Calculated properties

| Compound | Space group | System | Method | Result | measured |
|---|---|---|---|---|---|
| Cr2Mo2CN3 | P-6m2 | P-6m2-type order, 20% pairs of dissimilar atoms | PBEsol | density of states within about 0.4 eV of the Fermi energy 0.519 states/eV per atom; ΔE relative to the P3m1 configuration -0.470 meV atom⁻¹ | - |
| FeCo | C2/m | - | PW91 | density of states within about 0.4 eV of the Fermi energy 0.884 states/eV per atom; near-EF spin polarization -46.99 %; maximum local spin moment 2.626 Bohr magnetons | FeCo (Pm-3m): ordered moment = 2.9 μB (for Fe, ordered alloy, neutron diffraction and magnetometer) |